We ran HSE06 on a Co substitutional on Ta in tantalum tetratelluride in C2/c (1 of 6 replaced) (remark: doubtful: the moment doesn't fit the electron count, so bands are partly filled on this k-mesh) and found that its net magnetic moment of the simulation cell (spin only) is 3 μB and its largest atomic spin magnetic moment is 2.296 μB.
We ran r2SCAN on a Sb substitutional on W in calcium tungstate in C2/c (1 of 4 replaced) and found that its net magnetic moment of the simulation cell (spin only) is 1 μB and its largest atomic spin magnetic moment is 0.229 μB.
When a Nb substitutional on Hf in a sheet of hafnium disulfide (1 of 16 replaced) is calculated with PBEsol, the net magnetic moment of the simulation cell (spin only) is 1 μB and the largest atomic spin magnetic moment is 0.358 μB.
We ran r2SCAN on a neutral Cl vacancy defect (site 1 of 3) in GdBaCl5 in C2/c (28-atom simulation cell) and found that its net magnetic moment of the simulation cell (spin only) is 27 μB and its largest atomic spin magnetic moment is 6.769 μB.
We ran PBEsol on Fe substituting for Si (site 2 of 4) in Sn4Si4C5Ge3 in P1 (1 in 8) (remark: doubtful) and found that its net magnetic moment of the simulation cell (spin only) is 1.469 μB.
When a neutral Sc vacancy defect in scandium chromite in Pnma (40-atom simulation cell) is calculated with r²SCAN+rVV10 (remark: not the ground state), the net magnetic moment of the simulation cell (spin only) is 21 μB and the largest atomic spin magnetic moment is 2.309 μB.
We ran PBEsol+SOC on a Co substitutional on Cr in CrRb2H5 in P4/mmm (1 of 4 replaced) (remark: not the ground state) and found that its net magnetic moment of the simulation cell (spin only) is 9.008 μB, its largest atomic spin magnetic moment is 2.903 μB and its largest single-atom μ_orb (magnitude) is 0.017 μB.
We ran mBEEF on a C substitutional on O (site 2 of 4) in Ga4CaO7 in C2/c (doped with 7.14% carbon) and found that its net magnetic moment of the simulation cell (spin only) is 2 μB and its largest atomic spin magnetic moment is 0.850 μB.
We ran r²SCAN+rVV10 on a Ti substitutional on Y in perovskite GaYO3 in Pnma (1 of 8 replaced) and found that its net magnetic moment of the simulation cell (spin only) is 1 μB and its largest atomic spin magnetic moment is 0.820 μB.
We ran HSE06+D3(BJ) on a Se substitutional on S (site 1 of 4) in VWS4 in P-3m1 (1 of 24 replaced) and found that its net magnetic moment of the simulation cell (spin only) is 6.093 μB and its largest atomic spin magnetic moment is 1.165 μB.
We ran BEEF-vdW on a neutral B interstitial in Fe8Zn in I4/mmm (27-atom cell) (remark: doubtful) and found that its net magnetic moment of the simulation cell (spin only) is 52.49 μB.
When an As substitutional on Se (site 2 of 4) in SnHf2S2Se4 in P3m1 (1 of 16 replaced) is calculated with HSE06+D3(BJ) (remark: doubtful), the net magnetic moment of the simulation cell (spin only) is 0.000 μB and the largest atomic spin magnetic moment is 0.000 μB.
When a Co substitutional on Fe in FeAcSrO4 in I4mm (1 of 5 replaced) is calculated with HSE12s, the net magnetic moment of the simulation cell (spin only) is 20 μB and the largest atomic spin magnetic moment is 4.214 μB.
When a neutral Zn vacancy defect in ZnCd2S2Te in Cm (36-atom simulation cell) is calculated with r²SCAN+rVV10 (remark: doubtful), the net magnetic moment of the simulation cell (spin only) is 0.230 μB and the largest atomic spin magnetic moment is 0.036 μB.
When a Ru substitutional on Ga in gallium(II) sulfide in R-3m (1 of 14 replaced) is calculated with r²SCAN+D3(BJ), the net magnetic moment of the simulation cell (spin only) is 1 μB and the largest atomic spin magnetic moment is 0.586 μB.
When a neutral Cr-on-Si antisite defect in chromium disilicide in Fddd (36-atom simulation cell) is calculated with r2SCAN (remark: doubtful), the net magnetic moment of the simulation cell (spin only) is 2 μB and the largest atomic spin magnetic moment is 2.582 μB.